Computed values

bilayer of GaSe-type Ga2SeTe (Se-Ga-Ga-Te from the bottom) on ZrSe2 in AbC BccB stacking, stacking listed bottom to top, anions in uppercase, layers strained to a common in-plane lattice constant by r2SCAN+rVV10 (remark: not checked against measurements) -> energy relative to AbC AbbA stacking 16.70 meV per unit cell, d_int (distance between the layers' facing atomic planes) 3.265 Å, electrostatic potential offset between vacuum plateaus (top minus bottom) 354.6 mV, wavenumber of the rigid-layer shear mode 11.2 cm^-1, rigid-layer breathing mode frequency 26.6 cm^-1, interlayer charge transfer (electrons moved from the lower to the upper layer) -0.62 ×10¹² cm⁻²
bilayer of GaSe-type Ga2SSe (Se-Ga-Ga-S from the bottom) on PtSe2 midway between AbC AbbA and AbC BccB stacking, stacking listed bottom to top, anions in uppercase, layers strained to a common in-plane lattice constant by optB86b-vdW (remark: not checked against measurements; sensitive to the choice of valence shells) -> energy relative to AbC AbbA stacking 17.25 meV per unit cell, d_int (distance between the layers' facing atomic planes) 3.231 Å